- gaseous RhMe(CO)4, name: tetracarbonyl(methyl)rhodium: r2SCAN-D4//ωB97X-D3(BJ) (remark: not checked against measurements; the ion is at best metastable) adiabatic electron affinity 0.92 eV, anion vertical detachment energy 1.78 eV
- gaseous CHF2OCH3, name: difluoromethyl methyl ether: CCSD(T)//ωB97X-D3(BJ) (remark: not checked against measurements; the ion is at best metastable) adiabatic electron affinity (the anion is in loosely held pieces) -0.03 eV, anion vertical detachment energy (the anion is in loosely held pieces) 4.62 eV